Crystal & Case & Functional & Remark & Result \\
\hline
hydroxylated monoclinic ZrO2(-111) with 4.5 bridging OH nm⁻² & reaction C4H9S* + H* → BuSH at a full inhibitor layer of butanethiol (bound by BuSH + OH* → C4H9S* + H2O; 3.0 per nm²), 1.33 nm² surface unit cell & r²SCAN+rVV10 & - & Bader net atomic charge of the reacting O at the saddle point -1.24 e; Bader net atomic charge of the reacting H at the saddle point 0.31 e; Bader net atomic charge of the reacting S at the saddle point -0.40 e \\
bare Ru(0001) & reaction Hf(NO3)4 → HfN4O12* (with its ring open) at a full inhibitor layer of butanethiol (bound by BuSH → C4H9S* + ½ H2; 5.7 per nm²), 1.57 nm² cell & r²SCAN+rVV10 & an unconfirmed saddle; the inhibitors move aside, over an unknown barrier & Bader net atomic charge of the reacting O at the saddle point -0.87 e; Bader net atomic charge of the reacting N at the saddle point 0.40 e \\